Crystal  Space group  Case  Functional  Remark  Result
ordered Si0.5Ge0.25Sn0.25  Cm  +5.4% [010]/[100] shear strain  PBEsol  -  mean NN distance 2.430 Å; shortest Ge–X distance (X in the first shell) 2.393 Å; maximum first-shell bond length around germanium 2.651 Å
PtZrTiS6  -  sheet, on the lattice of HfZrTiS6  PBE  -  mean NN distance 2.454 Å; thickness d from the bottommost to the topmost atom 2.774 Å; Pt-site bond length averaged over the 6 nearest neighbours 2.434 Å
AlB2N3  P63mc  biaxially strained by +1% in the (0001) plane, cell otherwise fixed  LDA  -  mean NN distance 1.593 Å; shortest B–X distance (X in the first shell) 1.513 Å; maximum first-shell bond length around boron 1.676 Å
niobium nitride Nb5N6  P63/mcm  biaxially strained by +2% in the (11-20) plane, cell otherwise fixed  r2SCAN  -  mean NN distance 2.165 Å; shortest Nb–X distance (X in the first shell) 2.149 Å; maximum first-shell bond length around niobium 2.230 Å
SbFeO3  P4mm  -  PBEsol  not the ground state; doubtful  mean NN distance 1.963 Å
ordered PtGe0.25Si0.75  Cm  +2.25% [100]/[001] shear strain  PBEsol  -  mean NN distance 2.433 Å; shortest Ge–X distance (X in the first shell) 2.442 Å; maximum first-shell bond length around germanium 2.916 Å
ordered Si0.5Ge0.5  I-4m2  with the lattice vectors of SiSn  PBE  -  mean NN distance 2.788 Å; Ge-site bond length averaged over the 6 nearest neighbours 2.874 Å
rutile TiO2  -  biaxially strained by +1% in the (001) plane, cell otherwise fixed  PBEsol  -  mean NN distance 1.948 Å; shortest Ti–X distance (X in the first shell) 1.948 Å; maximum first-shell bond length around titanium 2.003 Å
Y2PCl3  P4/mmm  biaxially strained by -4.5% in the (100) plane, cell otherwise fixed  PBEsol  -  mean NN distance 2.532 Å; shortest Cl–X distance (X in the first shell) 2.494 Å; maximum first-shell bond length around chlorine 2.732 Å
BiO2  P42/mnm  +3.6% uniaxial strain along [001], other dimensions held  r2SCAN  -  mean NN distance 2.242 Å; shortest Bi–X distance (X in the first shell) 2.242 Å; maximum first-shell bond length around bismuth 2.290 Å
ordered PbS0.5Te0.5  C2/m  +3% [001] uniaxial strain, lateral dimensions fixed  PBEsol  -  mean NN distance 3.019 Å; shortest S–X distance (X in the first shell) 2.940 Å; maximum first-shell bond length around sulfur 3.129 Å
ordered Sn0.5Ge0.5O2  P321  with the lattice vectors of SnSiO4  r2SCAN  -  mean NN distance 1.802 Å; Ge-site bond length averaged over the 4 nearest neighbours 1.734 Å